Calculated properties

| Compound | Space group | Theory | Enthalpy of formation [eV/atom] |
|---|---|---|---|
| AsSe2 | P-3m1 | r2SCAN+rVV10 | 0.0 |
| Ba3CdGa | Cmcm | r2SCAN+rVV10 | -0.3 |
| Zn4MgTe5 | I-4 | DFT-r2SCAN | -0.7 |
| PuHo6O12 | R-3 | DFT-r2SCAN | -3.7 |
| BaTi2Nb2O6 | I4/mmm | DFT-HSE06 | -2.7 |
| Pb2Ag3Cl7 | Cm | r2SCAN+rVV10 | -1.1 |
| skutterudite Sn3Ir2Te3 | R-3 | r2SCAN+rVV10 | -0.5 |
| PbTeO3 | P41 | DFT-r2SCAN | -1.2 |
| monoclinic ScBiO3 | - | r2SCAN+rVV10 | -2.6 |
| Bi2Mg2Sr | P-3m1 | DFT-r2SCAN | -0.8 |
| Re3N | P-6m2 | r2SCAN+rVV10 | -0.1 |
| Pd3NiSi4 | P21/m | DFT-r2SCAN | -0.5 |
| Zr2S3 | C2/m | DFT-r2SCAN | -1.9 |
| CsGeB3O7 | Pna21 | DFT-r2SCAN | -2.4 |
| CoNdSi2 | Cmcm | DFT-r2SCAN | -0.7 |
| Sc3AsSe2 | Immm | DFT-r2SCAN | -1.8 |